Calculated properties

r2SCAN ΔSCF on HSE06 geometries predicts that an O atom (bonded to 2 Si at 1.60 to 1.74 Å with an angle of 120°; 2.3 Å from the defect's centre; 0.6 Å into the amorphous SiO2 from the interface) at interstitial H (charge -1; at the interface) in a stack of SiO₂/Si(001) (model 2) (remark: atoms' shifts narrowly missed their lab check; one small model of the interface) has a core-level O 1s binding-energy shift (relative to the same atom without the defect) of -1.32 eV. detailed balance with unit sticking on RPBE//rev-vdW-DF2 predicts that CH₃C(CH₂)NH₂ on Mo/N-terminated β-Mo₂N(001) (remark: the same calculation in rev-vdW-DF2 missed its lab check on binding energies) has a log10 of the desorption rate constant in s⁻¹ (200 °C) of 10.9, a log10 of the desorption rate constant in s⁻¹ (300 °C) of 12.2 and a log10 of the desorption rate constant in s⁻¹ (400 °C) of 13.1. ωB97X-D3(BJ) predicts that gaseous Mg(NEt2)(OH) (name: (diethylamido)(hydroxo)magnesium) has a Hirshfeld charge on the Mg atom of 0.65 e, a Hirshfeld charge on the diethylamido ligand of -0.26 e and a Hirshfeld charge on the hydroxo ligand of -0.40 e. ωB97M-V//ωB97X-D3(BJ) predicts that the gas-phase dissociation BCl2Br⁺ → BCl2 + Br⁺ (remark: not checked against measurements) has a dissociation energy at 0 K of 5.21 eV. r²SCAN predicts that an O atom (bonded to 1 In and 2 Ga; 2.72 Å from the defect) at interstitial H (charge -1; as H on metal; nearest metals Ga at 1.5 Å, Ga at 3.0 Å, In at 3.0 Å, Ga at 3.1 Å and Ga at 3.2 Å) in amorphous indium gallium oxide with an atomic In:Ga ratio of 3:1 (remark: not checked against measurements; a learned potential made the glass; usually not the lowest form at this charge; without the cell's charged background, about 0.2 eV higher per unit of positive charge; with the core hole its sign may differ) has an initial-state O 1s binding-energy shift (relative to its element's mean in the defect-free film) of 0.31 eV and an initial-state O 1s binding-energy shift (relative to the same atom without the defect) of -0.04 eV. rev-vdW-DF2//r2SCAN+rVV10 predicts that the reaction [C4H9O3P]H* + MoF6 → [C4H9O3P]MoF5* + HF at a full inhibitor layer of butylphosphonic acid (bound by BuPO3H2 + OH* → PC4H10O3* + H2O; 3.4 per nm²) on amorphous SiO₂ with 4.1 OH per 100 Å² of surface (1.45 nm² supercell) (remark: not checked against measurements; one patch of a glass that a learned potential made; the slab has a lower form) has a reaction energy (from the separated reactants to the separated products) of 0.41 eV. r²SCAN predicts that Al at the coincidence interface of Rh(111) with Al-terminated α-Al2O3(0001) (A = 0.75 nm² per solute, coincidence lattice of 3:1 surface meshes, azimuthal rotation 30°, Al₂O₃ strained by -2.2% and -2.2%) (remark: not checked against measurements; an idealized interface, with no sites tried inside the Al2O3; the cell's two interfaces act on each other across the thin layer; the host has moments that may be an artifact) has a free-surface segregation energy from a substitutional site in bulk Rh (negative if bound) (solute on the Rh fracture surface) of -0.32 eV. HISS predicts that near-interfacial interstitial H in a stack of nitrided SiO₂ on the polar faces of 4H-SiC (4.9 Å into the 4H-SiC from interface 1, the Si face, (0001), of 4H-SiC against nitrided SiO2, bonded to 1 C + 1 Si at charge +1, bonded to 4 Si at charge -1) (remark: one site in one model; a metastable level in HSE06; its depth differs with its charge; the same calculation in HSE06 missed its lab check) has a transition level above valence band of 4H-SiC (0/-1) of 1.49 eV. scalar-relativistic CCSD(T) predicts that an isolated neutral Te–Hg atom pair (lowest-energy state found, classical scattering from the repulsive branch, as a function of c.m. collision energy) (remark: not checked against measurements) has a momentum-transfer cross section (at 100 eV) of 5.86 Å² and a momentum-transfer cross section (at 300 eV) of 3.92 Å². HISS gives an O vacancy holding two H in amorphous In-Ga-Zn oxide (In:Ga:Zn = 5:1:6) (mean over sites, Fermi level at the conduction band minimum, against ½O2 and ½H2) (remark: a learned potential made the glass; not checked against measurements) a formation energy (charge +2) of 2.62 eV. r2SCAN+rVV10//rev-vdW-DF2 gives the dissociation of adsorbed CF₃C(O)CC(CF₃)O into adsorbed CF₂C(O)CC(CF₃)O and F on Cu(111) (remark: not checked against measurements) a reaction energy (each species adsorbed separately) of 0.36 eV. ωB97M-V//r2SCAN+rVV10 predicts that the etch step *Zr + *OH + HCl(g) + H2O(g) → *Zr-Cl + H2O(g) + H2O(g) (HCl turning OH into H2O, with H2O as the proton's relay) on hydroxyl-terminated monoclinic-phase ZrO₂(1̄11) carrying 4.5 bridging OH groups per nm² (1.33 nm² surface cell) (remark: not checked against measurements) has a reaction energy (from the separated reactants to the separated products) of -0.32 eV, a reaction energy (from the separated reactants to the separated products, at the best site found) of -0.67 eV and a reaction energy (from the separated reactants to the adsorbed products, before desorption) of -2.70 eV. RPBE on rescaled r2SCAN geometries predicts that a free-standing (0001) slab, 2.98 nm thick, of WC (space group P6̄m2, no. 187) (21-atomic-layer slab, W termination on both surfaces, 300 K, current ∥ [112̄0]) (remark: not checked against measurements) has a ballistic conductance per width of 12.1 G₀/nm, a ballistic conductance per cross-sectional area of 0.313 ×10¹⁵ S/m², a ratio to the bulk's ballistic conductance per area of 1.14 and a ratio to the bulk's conductivity (at the same constant relaxation time) of 1.10. r2SCAN+rVV10 predicts that one Ar atom in Si₃N₄ in the amorphous state (static geometry at the minimum-energy site of one simulation cell, centre 2.55 Å from the closest atom of the guest-free glass, closest contact Ar···N = 2.68 Å) (remark: a learned potential made the glass) has a Bader charge of Ar of -0.04 e, a largest displacement of an atom of the glass of 0.13 Å and a strain energy of the glass of 0.17 eV. DD-RSH-CAM predicts that a substitutional silicon impurity at the oxygen site in ordered Hf₀.₅Zr₀.₅O₂ (space group P1̄, no. 2) (ordered alloy, Wyckoff position 2i with 1 Hf, 2 Zr and 1 O neighbors at an average distance of 2.20 Å) has a highest stable charge of 6 e and a lowest stable charge of -2 e. ωB97M-V/C-PCM//B3LYP-D4 predicts that Si-Si bond oxidation by peracetic acid in water (Si cluster model SiH₂(OH)-SiH₂OH) (3 additional H2O treated explicitly, etchant at 1 mol dm⁻³, oxidation in one elementary step as an alternative to the lowest route found) (remark: this method missed its lab check) has a Gibbs energy barrier at 25 °C (largest rise from the reactants or any minimum reached first) of 82.0 kJ/mol. r2SCAN+rVV10 gives the etch step (*C)3SiH + HF(g) + HF(g) → (*C)3SiF + HF(g) + H2(g) (HF replacing H, with a second HF as the proton's relay) on 4H-SiC(0001), with one H on each top Si atom (0.98 nm² cell) (remark: on the hexagonally stacked one of this polytype's two terraces) a highest occupied level of the slab (after the step, with any gaseous product gone, relative to vacuum) of -6.31 eV, a lowest unoccupied level of the slab (after the step, with any gaseous product gone, relative to vacuum) of -3.49 eV and a change in the cell's outward dipole (after the step, with any gaseous product gone, from the surface before the step) of -0.10 e Å. r²SCAN gives N at the Rh(111)/β-Si₃N₄(0001) coincidence interface (A = 1.56 nm² per solute, coincidence lattice of 25:3 surface meshes, azimuthal rotation 30°, Si₃N₄ strained by 2% and 2%) (remark: not checked against measurements; an idealized interface, with no sites tried inside the Si3N4; the host has moments that may be an artifact; may not be fully relaxed; includes a transfer of charge that parted faces wouldn't have) a free-surface segregation energy from an interstitial site in bulk Rh (negative if bound) (solute on the Si3N4 fracture surface) of -0.12 eV. PBE0-D3(BJ)//ωB97X-D3(BJ) predicts that the gas-phase oxidative-addition pathway from Rh(CH₂CHCH₂)(CO)₂ + H₂ to RhH₂(CH₂CHCH₂)(CO)₂ (remark: the same calculation in ωB97M-V missed its lab check on transition metals' reaction enthalpies; a species has a lower, rearranged form) has a reaction enthalpy at 298 K of 31.4 kJ/mol. TASK on r2SCAN geometries predicts that the I1-type BSF on (0001) in GaN (space group P6₃mc, no. 186) (in-plane biaxial strain of +2% (positive = tensile), periodic array with 49 Å spacing) (remark: not checked against measurements) has a calculated band gap without the fault of 2.845 eV. rev-vdW-DF2 gives a monolayer of WS₂ atop a polar Al₂Se₃ monolayer isostructural with α-In₂Se₃ (commensurate 2×2/√3×√3 heterobilayer, twist angle 30°, strain applied to the polar layer, whose dipole points away from WS₂ on its 6-fold coordinated face) (remark: not checked against measurements) a calculated band gap of 0.96 eV. harmonic transition-state theory on optB88-vdW//rev-vdW-DF2 predicts that the reaction SiHBr* → SiH* + Br* on Si-terminated TiSi(210) (axes b < c < a) (remark: the same calculation in rev-vdW-DF2 missed its lab check on barriers) has a log10 of the forward rate constant in s⁻¹ (200 °C) of 11.5, a log10 of the forward rate constant in s⁻¹ (300 °C) of 11.7, a log10 of the forward rate constant in s⁻¹ (400 °C) of 11.9 and a log10 of the backward rate constant in s⁻¹ (300 °C, per site at unit coverages) of 11.2. HSE06+rVV10 on r2SCAN+rVV10 geometries gives one W atom on free-standing monolayer 1H-MoS2 with three empty S columns about one ring (remark: the same calculation in r2SCAN+rVV10 missed its lab check; a lower state that displaces an atom of the sheet isn't counted) a binding energy (at its deepest site, against the free atom, positive if bound) of 7.11 eV and an energy relative to an adatom on the pristine sheet (at its deepest site) of -5.27 eV. scalar-relativistic PBE0 predicts that an isolated neutral Be–W atom pair (lowest-energy state found, with respect to the isolated atoms) (remark: not checked against measurements; lacks spin-orbit coupling, which matters here) has an interaction energy (2.2 Å apart) of -1.321 eV. harmonic transition-state theory on rev-vdW-DF2 gives the reaction N2* → 2 N* on Al-terminated Al3Ta(110) (remark: this method missed its lab check on barriers) a log10 of the forward rate constant in s⁻¹ (200 °C) of 11.3, a log10 of the forward rate constant in s⁻¹ (300 °C) of 11.7, a log10 of the forward rate constant in s⁻¹ (400 °C) of 11.9, a log10 of the backward rate constant in s⁻¹ (300 °C, per site at unit coverages) of -2.1 and a log10 of the reaction probability per collision from the gas (300 °C) of -4.2. HSE06 predicts that a vacancy of O next to a vacancy of O in HfSiO4 (space group I41/amd) (in its lowest form at each charge) (remark: not checked against measurements) has a relaxation volume (charge +2, Fermi level at the valence band top) of 0.1 Å³, a relaxation volume (charge +2, Fermi level at the conduction band bottom) of 8.0 Å³, a slope of the formation energy with tensile biaxial strain in the (001) plane (charge +2, Fermi level at the valence band top) of -60 meV/%, a slope of the formation energy with tensile strain under uniaxial stress along [100] (charge +2, Fermi level at the valence band top, minimum over orientations) of -95 meV/% and a slope of the formation energy with tensile strain under uniaxial stress along [100] (charge +2, Fermi level at the valence band top, maximum over orientations) of 37 meV/%. ωB97X-D3(BJ) gives the insertion reaction SiBr₄ + SiH₂ → SiH₂BrSiBr₃ in the gas phase a Hirshfeld charge on the less positive Si at the reaction site in the product of 0.19 e and a Hirshfeld charge on the more positive Si at the reaction site in the product of 0.22 e. transition-state theory on PBE0-D3(BJ) on r2SCAN+rVV10 geometries gives one CO molecule in Si₄O₅N₂ in the amorphous state (remark: not checked against measurements; a learned potential made the glass; for the intact gas, which may also react with the glass; uncertain by an order of magnitude or more; a real film may be far more permeable) a log10 of the permeability in mol/(m s Pa) (dilute gas, 25 °C, median over 5 cells) of -44.1, a log10 of the permeability in mol/(m s Pa) (dilute gas, 200 °C, median over 5 cells) of -33.6, a log10 of the permeability in mol/(m s Pa) (dilute gas, 400 °C, median over 5 cells) of -28.1 and a log10 of the permeability in mol/(m s Pa) (dilute gas, 900 °C, median over 5 cells) of -22.6. scalar-relativistic r2SCAN predicts that an isolated neutral B–Ni atom pair (lowest-energy state found, with respect to the isolated atoms) (remark: not checked against measurements) has an interaction energy (0.1 Å apart) of 9938.6 eV, an interaction energy (0.125 Å apart) of 6923.0 eV, an interaction energy (0.15 Å apart) of 5038.5 eV, an interaction energy (0.2 Å apart) of 2876.2 eV, an interaction energy (0.25 Å apart) of 1763.1 eV and an interaction energy (0.3 Å apart) of 1148.8 eV. harmonic transition-state theory on r2SCAN+rVV10//rev-vdW-DF2 gives the reaction Ni(acac)* → Ni* + acac* on Al/Ni-terminated NiAl(110) precovered with 6.4 O per nm² (0.94 nm² cell, acac: acetylacetonate) (remark: the same calculation in rev-vdW-DF2 missed its lab check on clean surfaces' barriers; the saddle has no imaginary mode on a rigid slab; the search may have missed a lower arrangement of the layer) a log10 of the backward rate constant in s⁻¹ (300 °C, per site at unit coverages) of 9.3. PW6B95-D3(BJ)//ωB97X-D3(BJ) predicts that an intermediate in the gas-phase ligand-exchange reaction TaF₅ + AlH(CH₃)₂ → TaHF₄ + Al(CH₃)₂F (singlet state, old and new bonds both present) (remark: not checked against measurements) has an enthalpy at 298 K relative to the separated reactants of -141.6 kJ/mol. r2SCAN+rVV10//rev-vdW-DF2 gives cyclo[C(CC)CHCHCHCH]_ad → CHCHCHCHCCC_ad on the (110) surface of Mo (remark: the same calculation in rev-vdW-DF2 missed its lab check) an activation barrier from the adsorbed reactant of 0.94 eV.